14H-carborundum, uniaxial strain ε = -1.6% along [1-100]
functional: PBEsol
effective mass of electrons: 0.45 mₑ
experiment: unstrained SiC (α, P63mc): electron mass 0.6 m_e (averaged effective mass)